DFT results

Al1 Ga1 N2 [R3m] was studied in DFT (PBEsol), where its static relative permittivity equals 9.